cubic Mo₆GaGe (Pm3̄) / DFT-r2SCAN / ε′(633 nm): 6.2 / ε_2 at 633 nm: 33
tetragonal Nb₂Rh₉Cu (P4/mmm) / DFT-r2SCAN / ε′(633 nm): -7.2 / ε_2 at 633 nm: 39
Ti2Ir (Cmcm) / DFT-r2SCAN / ε′(633 nm): 0.67 / ε_2 at 633 nm: 32
LaAgAl3 (I-4m2) / DFT-r2SCAN / ε′(633 nm): 2.6 / ε_2 at 633 nm: 25
orthorhombic La₃Au₈Sn₃ (Immm) / DFT-r2SCAN / ε′(633 nm): -11 / ε_2 at 633 nm: 18
orthorhombic BaRh₅As₂ (Immm) / DFT-r2SCAN / ε′(633 nm): -3.7 / ε_2 at 633 nm: 23
rhombohedral CaCo₂Si (R3̄m) / DFT-r2SCAN / ε′(633 nm): 0.22 / ε_2 at 633 nm: 15
tetragonal SrScIn₂ (P4/mmm) / DFT-r2SCAN / ε′(633 nm): -3.4 / ε_2 at 633 nm: 22
orthorhombic YCuZn₄ (Pmma) / DFT-r2SCAN / ε′(633 nm): -2.7 / ε_2 at 633 nm: 24
monoclinic Pd₇In₃ (C2/m) / DFT-r2SCAN / ε′(633 nm): -11 / ε_2 at 633 nm: 21
HfRhGa (P-62m) / DFT-r2SCAN / ε′(633 nm): 17 / ε_2 at 633 nm: 16
orthorhombic RbAg₄Cl₇ (Immm) / r2SCAN+rVV10 / ε′(633 nm): -0.01 / ε_2 at 633 nm: 0.97
orthorhombic SrInAl (Ima2) / DFT-r2SCAN / ε′(633 nm): 7.2 / ε_2 at 633 nm: 30
monoclinic Ba₈PdPt₂In (P2/m) / DFT-r2SCAN / ε′(633 nm): -7.0 / ε_2 at 633 nm: 10
YPt4Sn12 (Im-3) / DFT-r2SCAN / ε′(633 nm): -1.1 / ε_2 at 633 nm: 24
monoclinic Pr₄Pd₁₀In₂₁ (C2/m) / DFT-r2SCAN / ε′(633 nm): -4.2 / ε_2 at 633 nm: 24